First-principles data

Crystal & Method & Remark & Result \\
\hline
I4/mmm In(110)/P4$_2$/ncm AuI(001) contact & r2SCAN+rVV10 with HSE06 band edges & this method failed a lab check: a barrier's change between two metals on one substrate & electron barrier 1.02 eV; hole barrier 1.08 eV \\
amorphous La0.9Ti0.1O1.55 on 4H-SiC & r2SCAN with hybrid band edges & a learned potential made the glass; this method failed a lab check: barrier for electrons & electron barrier 0.043 eV \\
Ti$_5$Ge$_3$ deposited on InGaAs$_2$(001) & r2SCAN with HSE06 band edges & this method failed a lab check: a barrier's change between two contacts on one III–V crystal; this method failed a lab check: a barrier's change between two nitrides or other such compounds on Si or Ge & electron barrier 0.07 eV; hole barrier 0.45 eV \\
P-6m2 MoC(11-20)/R-3c AlF$_3$(10-11) contact & r2SCAN+rVV10 with HSE06 band edges & this method failed a lab check: a barrier's change between two metals on one substrate & electron barrier 3.31 eV; hole barrier 7.44 eV \\